First-principles data

Q: What does DFT (r2SCAN) give for AlPdMgLi (space group P4/nmm)?
A: The plasma energy ħω_p (r2SCAN) is 6.73 eV, the r2SCAN square-wire resistivity ρ (w = 8 nm, T = 300 K) is 16.7 micro-ohm cm, the electrical resistivity due to phonon scattering at 77 K, calculated with Ziman's formula and the r2SCAN functional is 0.99 micro-ohm cm, the r2SCAN phonon-limited TCR at 300 K is 0.38 % per K, the Drude relaxation time at 300 K (r2SCAN) is 15.1 fs and the r2SCAN electrical resistivity anisotropy ratio (max/min) is 1.47.

Q: What does DFT (r2SCAN) give for Pt5CdP (space group P4/mmm)?
A: The plasma energy ħω_p (r2SCAN) is 4.39 eV, the r2SCAN square-wire resistivity ρ (w = 8 nm, T = 300 K) is 33.0 micro-ohm cm, the electrical resistivity due to phonon scattering at 77 K, calculated with Ziman's formula and the r2SCAN functional is 2.97 micro-ohm cm, the r2SCAN phonon-limited TCR at 300 K is 0.35 % per K, the Drude relaxation time at 300 K (r2SCAN) is 16.5 fs and the maximum-to-minimum directional resistivity ratio is 1.19.

Q: What does DFT (r2SCAN) give for Pb3PdBa (space group I4mm)?
A: The plasma energy ħω_p (r2SCAN) is 4.30 eV, the r2SCAN square-wire resistivity ρ (w = 8 nm, T = 300 K) is 46.3 micro-ohm cm, the electrical resistivity due to phonon scattering at 77 K, calculated with Ziman's formula and the r2SCAN functional is 6.59 micro-ohm cm, the r2SCAN phonon-limited TCR at 300 K is 0.339 % per K, the Drude relaxation time at 300 K (r2SCAN) is 9.2 fs and the r2SCAN electrical resistivity anisotropy ratio (max/min) is 2.01.

Task: estimate the DFT (r2SCAN) result for CuSr (space group P63/mmc).
Answer: plasma energy ħω_p (r2SCAN) 3.95 eV, r2SCAN square-wire resistivity ρ (w = 8 nm, T = 300 K) 26.0 micro-ohm cm, electrical resistivity due to phonon scattering at 77 K, calculated with Ziman's formula and the r2SCAN functional 2.35 micro-ohm cm, r2SCAN phonon-limited TCR at 300 K 0.35 % per K, Drude relaxation time at 300 K (r2SCAN) 26.4 fs and r2SCAN electrical resistivity anisotropy ratio (max/min) 1.05

Q: What does DFT (r2SCAN) give for Ca2NaN (space group P-3m1)?
A: The plasma energy ħω_p (r2SCAN) is 3.67 eV, the r2SCAN square-wire resistivity ρ (w = 8 nm, T = 300 K) is 17.4 micro-ohm cm, the electrical resistivity due to phonon scattering at 77 K, calculated with Ziman's formula and the r2SCAN functional is 1.01 micro-ohm cm, the r2SCAN phonon-limited TCR at 300 K is 0.381 % per K, the Drude relaxation time at 300 K (r2SCAN) is 50.8 fs and the maximum-to-minimum directional resistivity ratio is 80.85.

Task: estimate the DFT (r2SCAN) result for Rh2KP2 (space group I4/mmm).
Answer: plasma energy ħω_p (r2SCAN) 3.51 eV, r2SCAN square-wire resistivity ρ (w = 8 nm, T = 300 K) 27.0 micro-ohm cm, electrical resistivity due to phonon scattering at 77 K, calculated with Ziman's formula and the r2SCAN functional 2.38 micro-ohm cm, r2SCAN phonon-limited TCR at 300 K 0.39 % per K, Drude relaxation time at 300 K (r2SCAN) 20.0 fs and r2SCAN electrical resistivity anisotropy ratio (max/min) 20.77

Q: What does DFT (r2SCAN) give for B2 YMg (space group Pm-3m)?
A: The plasma energy ħω_p (r2SCAN) is 4.18 eV, the r2SCAN square-wire resistivity ρ (w = 8 nm, T = 300 K) is 46.1 micro-ohm cm, the electrical resistivity due to phonon scattering at 77 K, calculated with Ziman's formula and the r2SCAN functional is 5.27 micro-ohm cm, the r2SCAN phonon-limited TCR at 300 K is 0.358 % per K, the Drude relaxation time at 300 K (r2SCAN) is 9.1 fs and the r2SCAN electrical resistivity anisotropy ratio (max/min) is 1.

Task: estimate the DFT (r2SCAN) result for AuCu3-type Pt3Lu.
Answer: plasma energy ħω_p (r2SCAN) 5.03 eV, r2SCAN square-wire resistivity ρ (w = 8 nm, T = 300 K) 25.9 micro-ohm cm, electrical resistivity due to phonon scattering at 77 K, calculated with Ziman's formula and the r2SCAN functional 2.99 micro-ohm cm, r2SCAN phonon-limited TCR at 300 K 0.35 % per K, Drude scattering time τ at 300 K 12.6 fs and r2SCAN electrical resistivity anisotropy ratio (max/min) 1

Q: What does DFT (r2SCAN) give for La2PI2 (space group P-3m1)?
A: The plasma energy ħω_p (r2SCAN) is 2.59 eV, the r2SCAN square-wire resistivity ρ (w = 8 nm, T = 300 K) is 55.1 micro-ohm cm, the electrical resistivity due to phonon scattering at 77 K, calculated with Ziman's formula and the r2SCAN functional is 10.04 micro-ohm cm, the r2SCAN phonon-limited TCR at 300 K is 0.35 % per K, the Drude relaxation time at 300 K (r2SCAN) is 13.3 fs and the r2SCAN electrical resistivity anisotropy ratio (max/min) is 70.81.